Simulation summary

Q: What does DFT-r2SCAN give for Cd on Ga's site next to Mg on Ga's site in wurtzite GaN (P63mc) (in its lowest form at each charge) (remark: the pair may not be bound; not checked against measurements)?
A: The relaxation volume for q = -2, EF at the VBM is 11.9 Å³, the relaxation volume in charge state -2 with the Fermi level at the conduction band minimum is 0.5 Å³, the rate of change of the formation energy with equibiaxial tensile strain in (001), charge -2, Fermi level at the top of the valence band is -190 meV/%, the strain derivative of the defect formation energy for uniaxial stress along [100] (tensile strain positive), charge state -2, EF at the VBM, minimum over defect orientations is -65 meV/% and the maximum strain derivative of the defect formation energy over orientations, uniaxial tension along [100], charge state -2, Fermi level at the VBM is -61 meV/%.

Q: What does DD-r2SCAN give for a complex of a nitrogen atom occupying a carbon lattice site and an interstitial hydrogen atom (N_{C}–H_{i}) in 4H-SiC (energetically preferred configuration in each charge state) (remark: the pair may not be bound; not checked against measurements)?
A: The relaxation volume for q = +2, EF at the VBM is -0.2 Å³, the relaxation volume in charge state +2 with the Fermi level at the conduction band minimum is 0.8 Å³, the rate of change of the formation energy with equibiaxial tensile strain in (001), charge +2, Fermi level at the top of the valence band is -58 meV/%, the strain derivative of the defect formation energy for uniaxial stress along [100] (tensile strain positive), charge state +2, EF at the VBM, minimum over defect orientations is -63 meV/% and the maximum strain derivative of the defect formation energy over orientations, uniaxial tension along [100], charge state +2, Fermi level at the VBM is 0 meV/%.

Q: What does DFT-r2SCAN give for a complex of a titanium atom occupying a hafnium lattice site and an oxygen vacancy (Ti_{Hf}–V_{O}) in monoclinic HfO2 (P2_1/c, No. 14) (energetically preferred configuration in each charge state) (remark: not checked against measurements)?
A: The relaxation volume in charge state 0 is -3.2 Å³.

Q: What does DFT-HSE06 give for an interstitial argon atom (Ar_{i}) in cubic BN (ground-state configuration along the migration path) (remark: a rival form or path lies close; not checked against measurements)?
A: The relaxation volume in charge state 0 is 19.0 Å³.

Q: What does DFT-HSE06 give for Ni on Sn's site in rutile SnO2 (P42/mnm) (in its lowest form at each charge) (remark: not checked against measurements)?
A: The relaxation volume in charge state 0 is -10.6 Å³, the biaxial strain coefficient of the formation energy, (001) plane, tensile strain positive, charge state q = 0 is 144 meV/% and the slope of defect formation energy vs. axial tensile strain, uniaxial stress in the [100] direction, q = 0 is 30 meV/%.

Task: estimate the HSEsol result for Al on Mg's site next to Li on Mg's site in MgO (Fm-3m) (in its lowest form at each charge) (remark: not checked against measurements).
Answer: relaxation volume for q = +1, EF at the VBM -3.6 Å³ and relaxation volume in charge state +1 with the Fermi level at the conduction band minimum 6.6 Å³

Task: estimate the DFT-r2SCAN result for a complex of substitutional chromium and a monovacancy (Cr_{Ta}–V_{Ta}) in bcc Ta (ground-state configuration along the migration path) (remark: the same calculation in PBEsol missed its lab check).
Answer: Ω_rel -14.8 Å³

Q: What does DFT-PBEsol give for substitutional silver (Ag_{Co}) in face-centered cubic Co (remark: the same calculation in RPBE missed its lab check)?
A: The Ω_rel is 6.2 Å³, the slope of the defect formation energy versus biaxial strain in the (111) plane (tensile positive) is -135 meV/% and the strain derivative of the defect formation energy under uniaxial tension along [100] is -25 meV/%.

Q: What does DFT-HSE06 give for a complex of a magnesium atom occupying a silicon lattice site and an interstitial hydrogen atom (Mg_{Si}–H_{i}) in beta-Si3N4 (energetically preferred configuration in each charge state) (remark: the pair may not be bound; not checked against measurements)?
A: The relaxation volume for q = -3, EF at the VBM is 14.4 Å³, the relaxation volume in charge state -3 with the Fermi level at the conduction band minimum is 7.8 Å³, the rate of change of the formation energy with equibiaxial tensile strain in (001), charge -3, Fermi level at the top of the valence band is -368 meV/%, the strain derivative of the defect formation energy for uniaxial stress along [100] (tensile strain positive), charge state -3, EF at the VBM, minimum over defect orientations is -155 meV/% and the maximum strain derivative of the defect formation energy over orientations, uniaxial tension along [100], charge state -3, Fermi level at the VBM is -41 meV/%.

Task: estimate the DFT-r2SCAN result for a complex of a phosphorus atom occupying a germanium lattice site and an yttrium atom occupying a germanium lattice site (P_{Ge}–Y_{Ge}) in alpha-quartz GeO2 (P3_121, No. 152) (energetically preferred configuration in each charge state) (remark: not checked against measurements).
Answer: relaxation volume in charge state 0 14.9 Å³, biaxial strain coefficient of the formation energy, (001) plane, tensile strain positive, charge state q = 0 -61 meV/%, strain derivative of the defect formation energy for uniaxial stress along [100] (tensile strain positive), charge state 0, minimum over defect orientations -56 meV/% and strain sensitivity of the defect formation energy under [100] uniaxial tensile stress, signed maximum over orientations (q = 0) 44 meV/%

Task: estimate the HSEsol result for La on Hf's site next to P on Si's site in HfSiO4 (I41/amd) (in its lowest form at each charge) (remark: not checked against measurements).
Answer: relaxation volume for q = -2, EF at the VBM 21.9 Å³, relaxation volume in charge state -2 with the Fermi level at the conduction band minimum 14.7 Å³, rate of change of the formation energy with equibiaxial tensile strain in (001), charge -2, Fermi level at the top of the valence band -372 meV/%, strain derivative of the defect formation energy for uniaxial stress along [100] (tensile strain positive), charge state -2, EF at the VBM, minimum over defect orientations -178 meV/% and maximum strain derivative of the defect formation energy over orientations, uniaxial tension along [100], charge state -2, Fermi level at the VBM -174 meV/%

Task: estimate the DFT-r2SCAN result for interstitial bromine (Br_{i}) diffusion in IrSi (Pnma, No. 62) (at the highest saddle point of the 3D migration path, Br with 4 Si and 2 Ir neighbors and host Si off-site, while at the energy minimum Br displaces one Si and sits on its site) (remark: rough, from a coarse k-mesh).
Answer: Ω_rel 23.2 Å³